- low-density non-crystalline InGaZnO4 (mass density 5.53 g/cm³), O atom (bonded to 1 Ga and 2 Zn; 3.25 Å from the defect) at an O vacancy holding one H (charge -1; as H on metal; the missing O was bonded to 1 In and 2 Ga; nearest metals Ga at 1.6 Å, In at 2.1 Å, Ga at 2.5 Å, Zn at 3.4 Å and In at 3.5 Å): HSE06 on r²SCAN geometries (remark: such values missed their lab check; a learned potential made the glass; metals trap two of the electrons, and in HSE06 such forms are almost never as stable as charge +1; includes a lasting rearrangement of the glass) C_Q(¹⁷O) 4.43 MHz